Simulation summary

With r2SCAN+D3(BJ), we obtain for TeSe2 (C2, no. 5) a lattice constant a of 7.646 Å, a lattice constant b of 4.274 Å, a lattice constant c of 5.328 Å, a density of 5.447 g/cm³, a mean distance to the nearest neighbour of 2.481 Å and a β of the conventional cell of 91.12 °.
Calculations on CuGePO (R3m, no. 160) with SevenNet-0 (machine-learned potential) yield a volume of 15 Å³ per atom.
With DFT-PBEsol, we obtain for chalcopyrite-type LiPN2 (remark: without LO-TO splitting) a top optical phonon of 1037 cm⁻¹.
Calculations on Cu3HfS4 (P-43m, no. 215) with DFT-HSE06 yield a lowest optical phonon at the zone centre (negative if imaginary) of 56.63 cm⁻¹.